DFT results

* FrRb2Br3 (P-3m1), (10-10) surface, 8.6 Å film: HSE mean nearest-neighbour distance 3.294 Å, height difference between the highest and lowest nuclei in the film 7.041 Å, minimum interatomic distance 3.210 Å